First-principles data

We ran GGA-PBEsol on cubic AuAg3In8(111) in Pm-3m, no. 221 (7.6 Å thin film) and found that its theoretical band gap is 0.00 eV.
When CoNi5 in Cmmm is calculated with HSEsol, the theoretical band gap is 0.00 eV.
We ran vdW-DF3-opt2 on the (010) surface of Zr2CoGa in P21/m (3.7 Å film) and found that its theoretical band gap is 0.00 eV.
In the lab, bulk HfS2 (hexagonal) shows a band gap of 2.0 eV (indirect). When a freestanding sheet of rhombohedral HfS2 (hafnium disulfide) in R-3m, no. 166 (2 layers thick) is calculated with r2SCAN+D3(BJ), the theoretical band gap is 1.51 eV.
When monoclinic InGa2Al3P6(100) in C2, no. 5 (11.7 Å thin film) is calculated with N12-SX, the theoretical band gap is 1.98 eV.
When monoclinic Na4Al2Sc2Te3Se5 in Cm, no. 8 is calculated with B3PW91, the theoretical band gap is 1.52 eV.
We ran WC on monoclinic Ba2CaTaO6 in C2/m, no. 12 and found that its theoretical band gap is 0.00 eV.
When the (010) surface of Ag2Te3 in Immm (4.3 Å film) is calculated with HISS, the theoretical band gap is 0.00 eV.